Simulation summary

rMS-RPBEl predicts that the ruthenium zirconium nitride RuZr5N5 in C2/m, No. 12 (+1.5% strain applied along the [100] axis) has a density of states within about 0.4 eV of the Fermi level of 0.524 states/eV per atom.